- amorphous InGaZnO4, O atom (bonded to 3 In and 1 Zn; 3.28 Å from the defect) at an O vacancy holding two H (charge +2; as one H on metal and a hydroxyl; the missing O was bonded to 1 Ga and 3 Zn; nearest metals Zn at 1.8 Å, Zn at 1.9 Å, Zn at 2.7 Å, Ga at 3.1 Å and In at 3.4 Å): DFT (r2SCAN) (remark: not checked against measurements; a learned potential made the glass; without the cell's charged background, about 0.2 eV higher per unit of positive charge; with the core hole its sign may differ) O 1s BE shift (initial state only) vs. mean O BE of the defect-free film 0.15 eV, defect-induced initial-state shift in the O 1s binding energy of the same atom 0.12 eV